MgZn3S2Te2 (C2)
functional: PBEsol+D3(BJ)+U
remark: doubtful: it includes the strain energy of another functional's geometry
excess enthalpy over a mechanical mixture of I-42d Mg2STe and I-42d Zn2STe: 9.737 meV/atom